Calculated properties

[r2SCAN meta-GGA] Nb₃V₂B₆ (Cmmm, no. 65): L* (CIELAB colour) = 77, a* coordinate in CIELAB color space = 1, CIE b* = 3, chroma C* = 3